Simulation summary

α-GaN, (In_Ga + Mn_Ga) complex, defect charge +1, electron spin 3/2, point symmetry ~C1 | DFT-HSE06 | total net spin on gallium atoms: 0.10 electrons | total net spin on indium atoms: 0.01 electrons | total net spin on manganese atoms: 3.09 electrons | total net spin on nitrogen atoms: -0.20 electrons
β-Ga2O3 (space group C2/m), (Li_Ga + N_O) complex, charge +1, spin 1, on the Ga site with 4 O at a mean 1.84 Å and the O site with 3 Ga at a mean 1.91 Å, about C1 symmetry | DD-PBE0 on HSE06 geometries | total net spin on gallium atoms: 0.07 electrons | total net spin on lithium atoms: 0.01 electrons | total net spin on nitrogen atoms: 1.40 electrons | total net spin on oxygen atoms: 0.52 electrons
zinc-blende GaP, (O_P + Vac_Ga) complex, defect charge -1, electron spin 1/2, point symmetry ~C1 | PBEsol on HSE06 geometries | total net spin on gallium atoms: 0.14 electrons | total net spin on oxygen atoms: 0.00 electrons | total net spin on phosphorus atoms: 0.86 electrons